orthorhombic GaSnI2Cl in Cmcm; r²SCAN+rVV10; electrons per atom (filled shells, Ga 4s): 2.0; band centre from the valence band top (filled shells, Ga 4s): -3.79 eV; electrons per atom (filled shells, Ga 4p): 0.9; electrons per atom (filled shells, Sn 5s): 2.0; band centre from the valence band top (filled shells, Sn 5s): -5.48 eV; electrons per atom (filled shells, Sn 5p): 1.6
C2H9CoNO7P2 in P-1; r²SCAN+U+rVV10; electrons per atom (filled shells, N 2p): 4.3; band centre from the valence band top (filled shells, N 2p): -7.21 eV; electrons per atom (filled shells, H 1s): 0.5; band centre from the valence band top (filled shells, H 1s): -6.55 eV; electrons per atom (filled shells, Co 3d): 7.2; band centre from the valence band top (filled shells, Co 3d): -2.18 eV
tetragonal BaCaBiH in P4/nmm; r²SCAN+rVV10; electrons per atom (filled shells, Ba 5p): 6.0; band centre from the valence band top (filled shells, Ba 5p): -12.79 eV; electrons per atom (filled shells, Bi 6s): 1.8; band centre from the valence band top (filled shells, Bi 6s): -9.34 eV; electrons per atom (filled shells, Bi 6p): 4.8; band centre from the valence band top (filled shells, Bi 6p): -0.70 eV
monoclinic Li2GaAlSi2O8·2H2O in P2_1; r2SCAN meta-GGA; electrons per atom (filled shells, Ga 4s): 0.5; band centre from the valence band top (filled shells, Ga 4s): -5.99 eV; electrons per atom (filled shells, Ga 4p): 0.8; band centre from the valence band top (filled shells, Ga 4p): -3.46 eV; electrons per atom (filled shells, Al 3p): 0.7; band centre from the valence band top (filled shells, Al 3p): -3.36 eV
Pd5Ag2 in R-3m; r2SCAN meta-GGA; electrons per atom (filled shells, Pd 4d): 9.4; band centre from the Fermi level (filled shells, Pd 4d): -2.15 eV; electrons per atom (filled shells, Ag 4d): 9.8; band centre from the Fermi level (filled shells, Ag 4d): -4.26 eV
type-I clathrate Ge19P4Br4; r2SCAN meta-GGA; electrons per atom (filled shells, Ge 4s): 1.3; band centre from the valence band top (filled shells, Ge 4s): -8.15 eV; electrons per atom (filled shells, Ge 4p): 2.6; electrons per atom (filled shells, P 3p): 3.4; electrons per atom (filled shells, Br 4p): 5.5; band centre from the valence band top (filled shells, Br 4p): -1.44 eV
monoclinic Ca3PdBi3 in C2/m; r²SCAN+rVV10; electrons per atom (filled shells, Pd 4d): 9.5; band centre from the Fermi level (filled shells, Pd 4d): -2.90 eV; electrons per atom (filled shells, Bi 6s): 1.8; band centre from the Fermi level (filled shells, Bi 6s): -10.94 eV; electrons per atom (filled shells, Bi 6p): 4.2; band centre from the Fermi level (filled shells, Bi 6p): -2.41 eV
tetragonal PaWO4 in I-4m2; r²SCAN+U; electrons per atom (filled shells, O 2p): 4.7; band centre from the valence band top (filled shells, O 2p): -4.48 eV
tetragonal Ti6MoPd in I4/mmm; r2SCAN meta-GGA; electrons per atom (filled shells, Ti 3d): 2.9; band centre from the Fermi level (filled shells, Ti 3d): -1.23 eV; electrons per atom (filled shells, Mo 4d): 5.7; band centre from the Fermi level (filled shells, Mo 4d): -1.63 eV; electrons per atom (filled shells, Pd 4d): 9.1; band centre from the Fermi level (filled shells, Pd 4d): -4.24 eV
tetragonal HfTiPdAu in P4mm; r2SCAN meta-GGA; electrons per atom (filled shells, Hf 5d): 3.0; band centre from the Fermi level (filled shells, Hf 5d): -1.90 eV; electrons per atom (filled shells, Ti 3d): 2.9; band centre from the Fermi level (filled shells, Ti 3d): -1.41 eV; electrons per atom (filled shells, Pd 4d): 9.3; band centre from the Fermi level (filled shells, Pd 4d): -3.33 eV
monoclinic Na2Pb3NpSe6 in C2/m; r²SCAN+rVV10; electrons per atom (filled shells, Se 4p): 4.7; band centre from the valence band top (filled shells, Se 4p): -2.04 eV
Y8P3NTe4 in R-3m; r2SCAN meta-GGA; electrons per atom (filled shells, Y 4d): 1.9; band centre from the Fermi level (filled shells, Y 4d): -3.11 eV; electrons per atom (filled shells, P 3p): 3.9; band centre from the Fermi level (filled shells, P 3p): -3.34 eV; electrons per atom (filled shells, N 2p): 4.2; band centre from the Fermi level (filled shells, N 2p): -3.55 eV
Au8Sn2Si in C2/m; r2SCAN meta-GGA; electrons per atom (filled shells, Si 3p): 3.1; band centre from the Fermi level (filled shells, Si 3p): -4.92 eV
triclinic C6H5NO7PbS in P-1; r²SCAN+rVV10; electrons per atom (filled shells, S 3p): 1.4; band centre from the valence band top (filled shells, S 3p): -7.24 eV
hexagonal Y6FeSe2 in P-62m; r2SCAN meta-GGA; electrons per atom (filled shells, Y 4d): 2.2; band centre from the Fermi level (filled shells, Y 4d): -1.62 eV; electrons per atom (filled shells, Fe 3d): 6.7; band centre from the Fermi level (filled shells, Fe 3d): -2.46 eV; electrons per atom (filled shells, Se 4p): 4.6; band centre from the Fermi level (filled shells, Se 4p): -4.81 eV
K2EuNb5O15 in Pbam; r2SCAN meta-GGA; electrons per atom (filled shells, Nb 4d): 2.5; band centre from the valence band top (filled shells, Nb 4d): -3.97 eV; electrons per atom (filled shells, O 2p): 4.9; band centre from the valence band top (filled shells, O 2p): -2.47 eV
triclinic InV2O6 in P-1; r²SCAN+U; electrons per atom (filled shells, O 2p): 4.8; band centre from the valence band top (filled shells, O 2p): -4.07 eV
monoclinic TeS2 (tellurium disulfide) in C2; r²SCAN+rVV10; electrons per atom (filled shells, Te 5s): 1.9; band centre from the valence band top (filled shells, Te 5s): -10.78 eV; electrons per atom (filled shells, Te 5p): 3.7; band centre from the valence band top (filled shells, Te 5p): -2.84 eV; electrons per atom (filled shells, S 3p): 4.2; band centre from the valence band top (filled shells, S 3p): -3.73 eV
triclinic C38H32O4Si4 in P-1; r²SCAN+rVV10; electrons per atom (filled shells, H 1s): 0.7; band centre from the valence band top (filled shells, H 1s): -5.57 eV; electrons per atom (filled shells, Si 3p): 1.2; band centre from the valence band top (filled shells, Si 3p): -5.02 eV; electrons per atom (filled shells, C 2p): 3.0; band centre from the valence band top (filled shells, C 2p): -4.47 eV
ScMg2In5 in I4/mmm; r2SCAN meta-GGA; electrons per atom (filled shells, Sc 3d): 2.0; band centre from the Fermi level (filled shells, Sc 3d): -1.70 eV; electrons per atom (filled shells, In 5s): 1.3; band centre from the Fermi level (filled shells, In 5s): -5.43 eV; electrons per atom (filled shells, In 5p): 2.3; band centre from the Fermi level (filled shells, In 5p): -3.26 eV
trigonal TlMgUCl6 in P-31c; r²SCAN+U; electrons per atom (filled shells, Tl 6s): 2.0; band centre from the valence band top (filled shells, Tl 6s): -5.06 eV; electrons per atom (filled shells, Tl 6p): 0.6; electrons per atom (filled shells, U 6d): 1.6; electrons per atom (filled shells, U 5f): 3.2; band centre from the valence band top (filled shells, U 5f): -0.06 eV
K6PuO6 in R-3; r²SCAN+U; electrons per atom (filled shells, O 2p): 4.9; band centre from the valence band top (filled shells, O 2p): -2.05 eV
Sn2OF2 in C2/m; r²SCAN+rVV10; electrons per atom (filled shells, F 2p): 5.6; band centre from the valence band top (filled shells, F 2p): -4.90 eV
Na3Cu(CO3)(PO4) in P21/m; r²SCAN+U; electrons per atom (filled shells, Cu 3d): 9.2; band centre from the valence band top (filled shells, Cu 3d): -3.06 eV; electrons per atom (filled shells, C 2p): 1.4; band centre from the valence band top (filled shells, C 2p): -5.97 eV; electrons per atom (filled shells, P 3p): 1.1; band centre from the valence band top (filled shells, P 3p): -5.02 eV
rhombohedral Ni4Al3Ge in R3; r2SCAN meta-GGA; electrons per atom (filled shells, Ni 3d): 8.9; band centre from the Fermi level (filled shells, Ni 3d): -2.62 eV; electrons per atom (filled shells, Al 3p): 2.4; band centre from the Fermi level (filled shells, Al 3p): -4.74 eV; electrons per atom (filled shells, Ge 4s): 1.3; band centre from the Fermi level (filled shells, Ge 4s): -9.97 eV
orthorhombic C8H8HgN4S2 in Fdd2; r²SCAN+rVV10; electrons per atom (filled shells, Hg 5d): 9.9; band centre from the valence band top (filled shells, Hg 5d): -5.69 eV; electrons per atom (filled shells, C 2p): 2.6; band centre from the valence band top (filled shells, C 2p): -4.83 eV; electrons per atom (filled shells, N 2p): 3.5; band centre from the valence band top (filled shells, N 2p): -3.49 eV
Sc5Ir4Sn in P4/mmm; r2SCAN meta-GGA; electrons per atom (filled shells, Sn 5p): 3.0; band centre from the Fermi level (filled shells, Sn 5p): -3.10 eV
tetragonal Tb2Cu2In in P4/mbm; r2SCAN meta-GGA; electrons per atom (filled shells, In 5p): 2.5; band centre from the Fermi level (filled shells, In 5p): -2.08 eV
tetragonal BaSrRh2Ge2 in P4mm; r²SCAN+rVV10; electrons per atom (filled shells, Ba 5p): 6.0; band centre from the Fermi level (filled shells, Ba 5p): -13.96 eV; electrons per atom (filled shells, Rh 4d): 8.4; band centre from the Fermi level (filled shells, Rh 4d): -2.83 eV; electrons per atom (filled shells, Ge 4s): 1.6; band centre from the Fermi level (filled shells, Ge 4s): -8.74 eV
monoclinic NbPd2Te3 in P2_1/m; r²SCAN+rVV10; electrons per atom (filled shells, Te 5p): 4.2; band centre from the Fermi level (filled shells, Te 5p): -3.15 eV
orthorhombic LaFe2In in Pmma; r2SCAN meta-GGA; electrons per atom (filled shells, In 5s): 1.2; band centre from the Fermi level (filled shells, In 5s): -5.74 eV; electrons per atom (filled shells, In 5p): 2.2; band centre from the Fermi level (filled shells, In 5p): -2.05 eV
orthorhombic Ce3NS3 in Pnma; r2SCAN meta-GGA; electrons per atom (filled shells, Ce 5d): 1.4; band centre from the Fermi level (filled shells, Ce 5d): -3.73 eV; electrons per atom (filled shells, Ce 4f): 1.2; band centre from the Fermi level (filled shells, Ce 4f): -0.54 eV; electrons per atom (filled shells, N 2p): 3.8; band centre from the Fermi level (filled shells, N 2p): -2.79 eV